First-principles data

Q: What does r2SCAN+U give for Sn₄Mn₃Li₈O₁₅ [C2/m]?
A: The maximum local moment m_max is 4.23 Bohr magnetons and the energy change from FM to the most stable non-FM ordering is -63 meV per magnetic atom.

Q: What does r2SCAN meta-GGA give for NiCoS4 [P21/c]?
A: The net spin moment is 0.17 μB per atom.

Task: estimate the r2SCAN meta-GGA result for NaLi2TlCd4Co2S8 [P-3m1].
Answer: shear modulus μ 20 GPa and Young's modulus E 52 GPa

Q: What does r2SCAN+rVV10 give for Sn₃TiSb₅ [P6̄2m]?
A: The E_form is 0.04 eV atom⁻¹.

Task: estimate the r2SCAN meta-GGA result for Al₆Cu₅LiTe₁₂ [C2].
Answer: E_form -0.49 eV atom⁻¹

Q: What does r2SCAN+rVV10 give for MnAuNbS4 [P3m1]?
A: The E_form is -0.89 eV atom⁻¹.

Q: What does r2SCAN+rVV10, by a search for non-collinear orders give for BiFeO3 [P63cm]?
A: The net magnetic moment (non-collinear calculation) is 0.00 μB per formula unit.

Task: estimate the r2SCAN+rVV10 result for VTi₂TeSe₄ [P1̄].
Answer: E_form -1.16 eV atom⁻¹

Task: estimate the r2SCAN+rVV10 result for NbZnF₆ [P2₁/c].
Answer: crystallographic density Dx 5.06 g/cc, energy relative to competing phases 9 meV per atom and cohesive energy Ec 4.75 eV atom⁻¹

Task: estimate the r2SCAN meta-GGA result for V3Mn4Ga [R3].
Answer: shear modulus μ 78 GPa and Young's modulus E 180 GPa

Task: estimate the r2SCAN meta-GGA result for BaCoGaN2 [C2/c].
Answer: volume per atom 15.9 Å³ per atom

Task: estimate the r2SCAN meta-GGA result for silver chromium disulfide [P6₃mc].
Answer: crystallographic density Dx 5.06 g/cc, energy relative to competing phases 28 meV per atom and cohesive energy Ec 3.78 eV atom⁻¹